We ran HISS on near-interface P_In in the pseudomorphic In0.5Ga0.5As/InP(001) heterostructure (depth 6.8 Å in InP from interface 1, 4 P nearest neighbours) (remark: one site in one model; one charge is only metastable; the same calculation in HSE06 missed its lab check) and found that its E_t − E_v (0/-1), In0.5Ga0.5As is 1.47 eV.
We ran r²SCAN on an As vacancy with extra H near the As-terminated In0.5Ga0.5As(001)/Al2O3 interface (depth 1.1 Å in the In0.5Ga0.5As, upper As-terminated (001) face against Al2O3, interface 1) (remark: one site in one model; one charge is only metastable; its depth differs with its charge; the same calculation in HSE06 missed its lab check) and found that its E_t − E_v (+2/0), In0.5Ga0.5As is 0.52 eV and its E_t − E_v (+1/0), In0.5Ga0.5As is 0.55 eV.
We ran r²SCAN on V_As near the interface of coherently strained In0.5Al0.5As on In0.5Ga0.5As(001) (2.2 Å from interface 1 on the In0.5Al0.5As side, at a site with 2 Al and 2 In nearest neighbours) (remark: one site in one model; one charge is only metastable; the same calculation in HSE06 missed its lab check) and found that its E_t − E_v (+3/+1), In0.5Ga0.5As is -0.54 eV, its E_t − E_v (+1/0), In0.5Ga0.5As is 0.58 eV, its E_t − E_v (+1/-1), In0.5Ga0.5As is 0.53 eV and its E_t − E_v (0/-1), In0.5Ga0.5As is 0.48 eV.